GdO₂ (C2/m)
functional: r2SCAN
bulk modulus: 150 GPa